crystal & symmetry & functional & result \\
\hline
CASN (CaAlSiN$_3$) & No. 4 & r2SCAN & bulk modulus B 182 GPa \\
intermetallic Ni$_2$CuGa & No. 123 & r2SCAN & bulk resistivity times mean free path along the axis where the product is largest 21.2 ×10⁻¹⁶ Ω m² \\
rubidium thallium plutonium oxide Rb$_2$Tl$_3$PuO$_6$ & No. 12 & r²SCAN shifted to the HSE06 gap & calculated optical absorption onset relative to E$_g$ 0.40 eV; direct-transition absorption onset at α = 10 × 10⁴ cm⁻¹ 3.23 eV; direct absorption coefficient at 589 nm 0.014 per μm; ideal solar cell efficiency for a 0.5 μm thick absorber with direct absorption only 12.1 % \\
Ba6RhPt2Ag & R3 & r2SCAN & bulk resistivity times mean free path along the axis where the product is largest 43.6 ×10⁻¹⁶ Ω m² \\
antimony monohydride (SbH) & No. 12 & r²SCAN+rVV10 & intralayer electron effective mass 0.24 m_e; electron density-of-states effective mass 1.2 m_e; conduction-band effective DOS at 300 K 3.4e+19 cm^-3; energy difference between the first and second conduction bands 1.49 eV; m$_h$ 0.39 m_e; m$_h$* (∥ layers) 0.26 m_e \\
Y2Co2Cu & C2/c & r2SCAN & largest local spin moment inside an integration sphere 1.40 μB; mean spin splitting ⟨ΔE$_s$⟩ of the filled bands (topmost 1 eV) 0.094 eV; average spin splitting within 1 eV above the conduction band minimum 0.096 eV; maximum current spin polarization 10 %; energy difference E$_{non}$-AM − E$_{AM}$ between the most stable non-altermagnetic and altermagnetic orders 6.3 meV per magnetic atom \\
intermetallic Y$_5$Rh$_4$Au & No. 123 & r2SCAN & bulk resistivity times mean free path along the axis where the product is largest 18.1 ×10⁻¹⁶ Ω m² \\
intermetallic YZrCu & No. 63 & r2SCAN & PDOS(E$_F$) of yttrium 4d orbitals per eV per atom of Y 1.20; PDOS(E$_F$) of zirconium 4d orbitals per eV per atom of Zr 1.34; PDOS(E$_F$) of copper 3d orbitals per eV per atom of Cu 0.083 \\
Cs$_2$O$_{14}$Pu$_3$Te$_2$ & No. 2 & r²SCAN+U & 5s-projected electron count per Te site in the occupied bands 1.3; occupied Te 5s band centre relative to the VBM -8.33 eV; 5p-projected electron count per Te site in the occupied bands 1.9; occupied Te 5p band centre relative to the VBM -4.17 eV; 2p-projected electron count per O site in the occupied bands 4.6; occupied O 2p band centre relative to the VBM -2.72 eV \\
LiSrLaTeO6 & F-43m & HSE06 & calculated minimum direct band gap 5.54 eV; calculated E$_g$^SOC 5.54 eV; calculated smallest direct gap including spin–orbit coupling (SOC) 5.54 eV \\
La2Pd5Ga & I4mm & r2SCAN & volume per atom 20.6 A^3/atom \\
Y2GaAl & Fm-3m & r2SCAN & formation energy from the elements -0.53 eV per atom \\